DFT results

compound  case  functional  remark  result
V_O–2H complex near the HfO2/Si(001) interface  d = 2.7 Å from interface 1 (upper Si(001)/a-HfO2 interface) into amorphous HfO2  HISS  one site in one model; the passivant doesn't stay bonded at the defect; the same calculation in HSE06 missed its lab check  transition level above valence band of Si (+4/+2) 0.16 eV
B-substituted Si dangling-bond site (two Si and one O back-bonds) near the HfSiO4/Si(001) interface  in the silicon, 0.7 Å away from interface 1 with HfSiO4, top (001) face  TASK  one site in one model; a metastable level in HSE06; a nearby site is lower; a lower state of another sort isn't counted; includes a wider rearrangement of the stack; the carrier is trapped on other atoms nearby; the same calculation in HSE06 missed its lab check  transition level above valence band of Si (+1/0) 0.44 eV
silicon vacancy near the interface of ZrO2/SiO2 on the (001) surface of Si  on the Si side, 7.2 Å from interface 1 (SiO2 on the top (001) face of Si), site with 4 Si nearest neighbors  HISS  one site in one model; a nearby site is lower; a lower state of another sort isn't counted; the same calculation in HSE06 missed its lab check  transition level above valence band of Si (+1/0) 0.58 eV
vacant Si site near the boundary between SiO2 and a Si(111) substrate  1.9 Å on the Si side of interface 1, site bonded to 4 Si atoms  r²SCAN  one site in one model; one charge is only metastable; a nearby site is lower; a lower state of another sort isn't counted; the same calculation in HSE06 missed its lab check  transition level above valence band of Si (+1/0) -0.02 eV; transition level above valence band of Si (0/-1) 0.80 eV